Simulation summary

Gd3YAu4 in Pmm2 | DFT-r2SCAN | average Bader charge of Gd: 1.58 e | average Bader charge of Y: 1.74 e | average Bader charge of Au: -1.62 e